Computed values

## As1 Dy1 Pt1 [P63/mmc, hexagonal]
r²SCAN results
one-dimensional r.m.s. amplitude of vibration of dysprosium atoms at 298 K: 0.088 Å
one-dimensional r.m.s. amplitude of vibration of platinum atoms at 298 K: 0.093 Å
one-dimensional r.m.s. amplitude of vibration of arsenic atoms at 298 K: 0.082 Å

## Ag6 F12 Ir1 [R-3, rhombohedral]
r²SCAN results
one-dimensional r.m.s. amplitude of vibration of silver atoms at 298 K: 0.141 Å
one-dimensional r.m.s. amplitude of vibration of iridium atoms at 298 K: 0.115 Å
one-dimensional r.m.s. amplitude of vibration of fluorine atoms at 298 K: 0.170 Å

## BaMgSi [Pnma]
r²SCAN results
one-dimensional r.m.s. amplitude of vibration of barium atoms at 298 K: 0.115 Å
one-dimensional r.m.s. amplitude of vibration of magnesium atoms at 298 K: 0.119 Å
one-dimensional r.m.s. amplitude of vibration of silicon atoms at 298 K: 0.105 Å

## LiBaBi [P63/mmc]
r²SCAN+rVV10 results
one-dimensional r.m.s. amplitude of vibration of lithium atoms at 298 K: 0.161 Å
one-dimensional r.m.s. amplitude of vibration of barium atoms at 298 K: 0.117 Å
one-dimensional r.m.s. amplitude of vibration of bismuth atoms at 298 K: 0.111 Å

## sodalite-type Sr4Al6O12Se
r²SCAN results
one-dimensional r.m.s. amplitude of vibration of strontium atoms at 298 K: 0.107 Å
one-dimensional r.m.s. amplitude of vibration of aluminum atoms at 298 K: 0.078 Å
one-dimensional r.m.s. amplitude of vibration of oxygen atoms at 298 K: 0.114 Å
one-dimensional r.m.s. amplitude of vibration of selenium atoms at 298 K: 0.126 Å

## GaSiTe3 [P-31m]
r²SCAN+rVV10 results
one-dimensional r.m.s. amplitude of vibration of gallium atoms at 298 K: 0.150 Å
one-dimensional r.m.s. amplitude of vibration of silicon atoms at 298 K: 0.122 Å
one-dimensional r.m.s. amplitude of vibration of tellurium atoms at 298 K: 0.128 Å

## H5 Mn1 Rb3 [I4/mcm, tetragonal]
r²SCAN results
one-dimensional r.m.s. amplitude of vibration of rubidium atoms at 298 K: 0.171 Å
one-dimensional r.m.s. amplitude of vibration of manganese atoms at 298 K: 0.146 Å
one-dimensional r.m.s. amplitude of vibration of hydrogen atoms at 298 K: 0.246 Å

## N1 Ti3 Zr1 [Pm-3m, cubic]
r²SCAN results
one-dimensional r.m.s. amplitude of vibration of zirconium atoms at 298 K: 0.069 Å
one-dimensional r.m.s. amplitude of vibration of titanium atoms at 298 K: 0.076 Å
one-dimensional r.m.s. amplitude of vibration of nitrogen atoms at 298 K: 0.070 Å

## Al1 In2 O6 V1 [R3, rhombohedral]
r²SCAN+U results
one-dimensional r.m.s. amplitude of vibration of indium atoms at 298 K: 0.064 Å
one-dimensional r.m.s. amplitude of vibration of aluminum atoms at 298 K: 0.062 Å
one-dimensional r.m.s. amplitude of vibration of vanadium atoms at 298 K: 0.058 Å
one-dimensional r.m.s. amplitude of vibration of oxygen atoms at 298 K: 0.071 Å

## Cu1 O8 S2 Sr1 [P-1, triclinic]
r²SCAN results
one-dimensional r.m.s. amplitude of vibration of strontium atoms at 298 K: 0.114 Å
one-dimensional r.m.s. amplitude of vibration of copper atoms at 298 K: 0.094 Å
one-dimensional r.m.s. amplitude of vibration of sulfur atoms at 298 K: 0.084 Å
one-dimensional r.m.s. amplitude of vibration of oxygen atoms at 298 K: 0.109 Å

## Co2 Mn1 Se4 [Fd-3m, cubic]
r²SCAN results
one-dimensional r.m.s. amplitude of vibration of cobalt atoms at 298 K: 0.072 Å
one-dimensional r.m.s. amplitude of vibration of manganese atoms at 298 K: 0.088 Å
one-dimensional r.m.s. amplitude of vibration of selenium atoms at 298 K: 0.079 Å

## rock-salt zinc oxide
r²SCAN results
one-dimensional r.m.s. amplitude of vibration of zinc atoms at 298 K: 0.075 Å
one-dimensional r.m.s. amplitude of vibration of oxygen atoms at 298 K: 0.080 Å